Simulation summary

crystal  symmetry  theory  result
Y4NiRu2  R-3m  DFT-r2SCAN  R(450 nm) 46 %; R(550 nm) 51 %; R(633 nm) 55 %; R(650 nm) 56 %
CrMn₃  P4/mmm  DFT-r2SCAN  bulk elastic modulus 82 GPa
BaMoO₃  C222₁  r²SCAN+U  max. atomic-sphere spin moment ms 0.97 Bohr magnetons; energy of the lowest competing magnetic order relative to the lowest altermagnetic order -3.9 meV per magnetic atom
Ba₃LaRuIrO₉  P6₃mc  DFT-r2SCAN  net magnetic moment μ 0.00 μ_B/atom
BaMgZnIn₂  I-4m2  DFT-r2SCAN  plasma frequency ωp 4.75 eV; rms electron group velocity at EF 7.76 ×10⁵ m/s; figure of merit ρ0λ 17.5 ×10⁻¹⁶ Ω m²; lowest plasma frequency ωp 4.58 eV; max. plasma freq. 5.08 eV; product of resistivity and electron mean free path along the most favourable axis 16.6 ×10⁻¹⁶ Ω m²
Sr2Ag3Zn5  P-4m2  DFT-r2SCAN  mean Sr Bader volume 19.7 Å³; mean Ag Bader volume 24.6 Å³; mean Zn Bader volume 19.9 Å³
Hf₂AsTe₂  R-3m  r²SCAN+rVV10  plasma frequency ωp 3.82 eV; rms electron group velocity at EF 7.11 ×10⁵ m/s; figure of merit ρ0λ 24.3 ×10⁻¹⁶ Ω m²; lowest plasma frequency ωp 1.68 eV; max. plasma freq. 4.53 eV; product of resistivity and electron mean free path along the most favourable axis 17.3 ×10⁻¹⁶ Ω m²
La₃RhAg  Pnma  DFT-r2SCAN  volume per atom 29.2 Å^3/atom